We ran RPBE on rev-vdW-DF2 geometries on one Na atom on free-standing pristine monolayer 1H-NbS2 (remark: not checked against measurements) and found that its trans-sheet penetration energy barrier measured from the as-landed position is 5.56 eV.